{"compound": "Pb3ZnSTe3", "space_group": "No. 38", "method": "LDA", "hole conductivity effective mass (directional harmonic mean) [m_e]": 0.162}
{"compound": "ordered In0.5Al0.25Ga0.25Se", "space_group": "No. 6", "method": "r2SCAN", "hole conductivity effective mass (directional harmonic mean) [m_e]": 0.341}
{"compound": "PbGeSn4S4TeSe", "space_group": "No. 8", "method": "PBEsol", "hole conductivity effective mass (directional harmonic mean) [m_e]": 0.245}
{"compound": "LuScS2Br2", "space_group": "No. 25", "system": "two-dimensional crystal, 2 monolayers", "method": "optB88-vdW", "hole conductivity effective mass (directional harmonic mean) [m_e]": 0.441}
{"compound": "ordered AlP0.8As0.2", "space_group": "No. 8", "method": "PBEsol", "hole conductivity effective mass (directional harmonic mean) [m_e]": 0.365, "Hill shear modulus [GPa]": 44.41, "isotropic Young's modulus in the Voigt–Reuss–Hill (VRH) scheme [GPa]": 113.2, "Poisson's ratio (Voigt–Reuss–Hill average)": 0.275, "empirically predicted hardness HV [GPa]": 6.706}
{"compound": "CuCdGaS3", "space_group": "No. 8", "method": "HSE06", "remark": "doubtful", "hole conductivity effective mass (directional harmonic mean) [m_e]": 0.492}
{"compound": "ordered Sr0.5Ca0.5BiO3", "space_group": "No. 146", "method": "MVS", "remark": "doubtful", "hole conductivity effective mass (directional harmonic mean) [m_e]": 1.197}
{"compound": "InAlS2", "space_group": "C2", "method": "mBEEF", "hole conductivity effective mass (directional harmonic mean) [m_e]": 1.020}
{"compound": "MoSeTe", "space_group": "No. 44", "method": "r2SCAN+rVV10", "hole conductivity effective mass (directional harmonic mean) [m_e]": 1.283}
{"compound": "Sr2SbBr", "space_group": "I41/amd", "method": "SOGGA", "hole conductivity effective mass (directional harmonic mean) [m_e]": 0.309, "Hill shear modulus [GPa]": 17.81, "isotropic Young's modulus in the Voigt–Reuss–Hill (VRH) scheme [GPa]": 44.17, "elastic stiffness coefficient c11 [GPa]": 82.61, "elastic stiffness coefficient c12 [GPa]": 9.13, "elastic stiffness coefficient c13 [GPa]": 8.94}
{"compound": "ordered WSSe0.5Te0.5", "space_group": "No. 8", "method": "rev-vdW-DF2", "hole conductivity effective mass (directional harmonic mean) [m_e]": 0.969}
{"compound": "ordered In0.2Al0.8P0.2Sb0.8", "space_group": "No. 82", "method": "MGGAC", "hole conductivity effective mass (directional harmonic mean) [m_e]": 0.319}
{"compound": "LuYO4", "space_group": "No. 8", "method": "PBEsol", "remark": "doubtful", "hole conductivity effective mass (directional harmonic mean) [m_e]": 2.095}
{"compound": "Hf5SSe8Te", "space_group": "Cm", "method": "LDA", "remark": "doubtful: the gap is so narrow that the bands may be inverted", "hole conductivity effective mass (directional harmonic mean) [m_e]": 0.224}
{"compound": "ordered W0.5Mo0.5S0.5Se1.5", "space_group": "No. 11", "method": "LDA", "hole conductivity effective mass (directional harmonic mean) [m_e]": 0.941}
{"compound": "GdScO3", "space_group": "No. 11", "method": "r2SCAN", "remark": "doubtful", "hole conductivity effective mass (directional harmonic mean) [m_e]": 2.841}
{"compound": "LaAlTaNbO8", "space_group": "No. 3", "method": "TASK", "remark": "doubtful", "hole conductivity effective mass (directional harmonic mean) [m_e]": 1.348}
{"compound": "ordered Sn0.75Ge0.25SeS", "space_group": "No. 1", "method": "LDA", "hole conductivity effective mass (directional harmonic mean) [m_e]": 0.553}
{"compound": "Sb2STe2", "space_group": "P2/m", "method": "HSE06+D3(BJ)", "remark": "doubtful: the gap is so narrow that the bands may be inverted", "hole conductivity effective mass (directional harmonic mean) [m_e]": 0.076}
{"compound": "ZrHf2Se5S", "space_group": "No. 8", "method": "r2SCAN", "hole conductivity effective mass (directional harmonic mean) [m_e]": 0.590}
{"compound": "SrCO3", "space_group": "No. 11", "method": "r2SCAN", "hole conductivity effective mass (directional harmonic mean) [m_e]": 2.022}
{"compound": "Zn4HfSn3O12", "space_group": "No. 2", "method": "LAK", "remark": "doubtful", "hole conductivity effective mass (directional harmonic mean) [m_e]": 2.602}
{"compound": "FrCrSe2", "space_group": "R3m", "method": "PBEsol", "hole conductivity effective mass (directional harmonic mean) [m_e]": 1.366, "Hill shear modulus [GPa]": 27.48, "isotropic Young's modulus in the Voigt–Reuss–Hill (VRH) scheme [GPa]": 69.30, "elastic stiffness coefficient c11 [GPa]": 84.40, "elastic stiffness coefficient c12 [GPa]": 29.81, "elastic stiffness coefficient c13 [GPa]": 27.57}
{"compound": "Fr2AsOF5", "space_group": "I4mm", "method": "SCAN", "remark": "doubtful", "hole conductivity effective mass (directional harmonic mean) [m_e]": 3.160}
{"compound": "CdGaNO", "space_group": "No. 29", "method": "r2SCAN", "hole conductivity effective mass (directional harmonic mean) [m_e]": 0.408}
{"compound": "Ti2FePtSb2", "space_group": "I-42d", "method": "BEEF-vdW", "remark": "doubtful", "hole conductivity effective mass (directional harmonic mean) [m_e]": 0.700}
{"compound": "Ba2SrIn2As4", "space_group": "C2/m", "method": "r2SCAN", "hole conductivity effective mass (directional harmonic mean) [m_e]": 0.617, "Hill shear modulus [GPa]": 21.26, "isotropic Young's modulus in the Voigt–Reuss–Hill (VRH) scheme [GPa]": 54.08, "Poisson's ratio (Voigt–Reuss–Hill average)": 0.272, "isotropic aggregate VP [km s⁻¹]": 3.543}
{"compound": "CdNbVO6", "space_group": "No. 38", "method": "r2SCAN", "remark": "doubtful", "hole conductivity effective mass (directional harmonic mean) [m_e]": 2.109}
{"compound": "MnS2O6F2", "space_group": "No. 147", "system": "two-dimensional crystal, 3 monolayers", "method": "rVV10", "remark": "doubtful", "hole conductivity effective mass (directional harmonic mean) [m_e]": 6.324}
{"compound": "LaHfSbO6", "space_group": "No. 149", "method": "PBEsol", "remark": "doubtful: two programs disagree under PBEsol", "hole conductivity effective mass (directional harmonic mean) [m_e]": 4.844}
{"compound": "Pb3Zn2S5", "space_group": "No. 12", "method": "PBEsol", "hole conductivity effective mass (directional harmonic mean) [m_e]": 0.256, "Hill shear modulus [GPa]": 17.76, "isotropic Young's modulus in the Voigt–Reuss–Hill (VRH) scheme [GPa]": 45.28, "Poisson's ratio (Voigt–Reuss–Hill average)": 0.275, "isotropic aggregate VP [km s⁻¹]": 3.025}
{"compound": "IrRh3P8", "space_group": "No. 1", "method": "v2-sregTM", "remark": "doubtful", "hole conductivity effective mass (directional harmonic mean) [m_e]": 0.315}